compound	space group	functional	result
potassium hafnium sulfide K2HfS3	P6_3/mcm	r²SCAN with spin-orbit coupling	VB-edge spin splitting Δ_v from r2SCAN 0.000 meV; Rashba parameter at the VBM (r2SCAN) 0.00 eV Å; CBM spin splitting (r2SCAN) 0.000 meV; Rashba coupling strength α_R at the bottom of the conduction band in r2SCAN 0.00 eV Å; valley splitting energy at the top of the valence band with the r2SCAN meta-GGA 0.000 meV
Tl3TaS4	I-43m	r²SCAN with spin-orbit coupling	VB-edge spin splitting Δ_v from r2SCAN 5 meV; Rashba parameter at the VBM (r2SCAN) 0.20 eV Å; single-axis spin fraction at the valence band edge in r²SCAN 100 %; conduction-band split-off energy (r2SCAN) 0.627 eV; CBM spin splitting (r2SCAN) 0.000 meV
potassium calcium antimonide KCaSb	Pnma	r²SCAN with spin-orbit coupling	VB-edge spin splitting Δ_v from r2SCAN 0.000 meV; Rashba parameter at the VBM (r2SCAN) 0.00 eV Å; CBM spin splitting (r2SCAN) 0.000 meV; Rashba coupling strength α_R at the bottom of the conduction band in r2SCAN 0.00 eV Å; valley splitting energy at the top of the valence band with the r2SCAN meta-GGA 0.000 meV
Ga2SnGe2Te3	R3m	r²SCAN with spin-orbit coupling	VB-edge spin splitting Δ_v from r2SCAN 8 meV; Rashba parameter at the VBM (r2SCAN) 0.36 eV Å; single-axis spin fraction at the valence band edge in r²SCAN 50 %; overall single-axis fraction of the VBM spin texture (r2SCAN) 50 %; CBM spin splitting (r2SCAN) 0.000 meV
vacancy-ordered double perovskite cesium hexachlorozirconate	-	r²SCAN with spin-orbit coupling	VB-edge spin splitting Δ_v from r2SCAN 0.000 meV; Rashba parameter at the VBM (r2SCAN) 0.00 eV Å; CBM spin splitting (r2SCAN) 0.000 meV; Rashba coupling strength α_R at the bottom of the conduction band in r2SCAN 0.00 eV Å; valley splitting energy at the top of the valence band with the r2SCAN meta-GGA 0.000 meV
BiTeI (bismuth telluride iodide)	P3m1	r²SCAN with spin-orbit coupling	VB-edge spin splitting Δ_v from r2SCAN 246 meV; Rashba parameter at the VBM (r2SCAN) 2.70 eV Å; single-axis spin fraction at the valence band edge in r²SCAN 50 %; CBM spin splitting (r2SCAN) 349 meV; Rashba coupling strength α_R at the bottom of the conduction band in r2SCAN 3.81 eV Å
NaCaBi	F-43m	r²SCAN with spin-orbit coupling	VB-edge spin splitting Δ_v from r2SCAN 0.000 meV; CBM spin splitting (r2SCAN) 0.000 meV; Rashba coupling strength α_R at the bottom of the conduction band in r2SCAN 0.00 eV Å; valley splitting energy at the top of the valence band with the r2SCAN meta-GGA 0.000 meV
antifluorite dirubidium oxide	-	r²SCAN with spin-orbit coupling	VB-edge spin splitting Δ_v from r2SCAN 0.000 meV; Rashba parameter at the VBM (r2SCAN) 0.00 eV Å; CBM spin splitting (r2SCAN) 0.000 meV; Rashba coupling strength α_R at the bottom of the conduction band in r2SCAN 0.00 eV Å; valley splitting energy at the top of the valence band with the r2SCAN meta-GGA 0.000 meV